Compound	Case	Method	Remark	Result
C-on-Si substitution near the SiO2/4H-SiC interface in polar-face model 3	5.1 Å deep in a-SiO2 on Si-face 4H-SiC (0001), interface 1, 4 O neighbours	TASK	one site in one model; includes a wider rearrangement of the stack; its depth differs with its charge; the same calculation in HSE06 missed its lab check	Fermi level above the 4H-SiC VBM at which charge states -1 and -2 have equal formation energy 2.87 eV
hydrogen interstitial (H_i) in the vicinity of the Al2O3–4H-SiC(0001) interface	3.8 Å into a-Al2O3 from interface 2 (C-face 4H-SiC(000-1)/Al2O3), coordinated by 2 O in charge state +1, by 1 O in charge state -1	hybrid DFT (HSE06)	one site in one model; includes a wider rearrangement of the stack; involves a charge that breaks a bond of the interface's own; the H stays a proton, with its electrons on the stack's own atoms; this method missed its lab check	Fermi level above the 4H-SiC VBM at which charge states +1 and -1 have equal formation energy 0.96 eV; +1/-1 ionization level below the CBM of 4H-SiC 2.17 eV; +1/-1 CTL referenced to the VBM of amorphous Al2O3 3.06 eV; EC − Et (+1/-1, a-Al2O3) 2.38 eV